According to transition-state theory on rev-vdW-DF2//r2SCAN+rVV10 (no better than guessing on published processes), the initial uptake of tetrakis(dimethylamido)molybdenum with no inhibitor on Pt(111) (clean) vs. a-SiO₂ (4.1 OH nm⁻²) (precursor at 10 Pa) (remark: this method missed its lab check on sticking probabilities; first steps on ideal surfaces, not a film's selectivity; one patch of a glass that a learned potential made; the slab has a lower form; this approach missed its lab check on selectivity; uptake on Pt(111) may be too high; uptake on SiO2 may be too high) has a log10 uptake rate on Pt(111) minus log10 uptake rate on SiO₂ at 150 °C of 0.0, a log10 uptake rate on Pt(111) minus log10 uptake rate on SiO₂ at 250 °C of 0.0 and a log10 uptake rate on Pt(111) minus log10 uptake rate on SiO₂ at 350 °C of 0.0.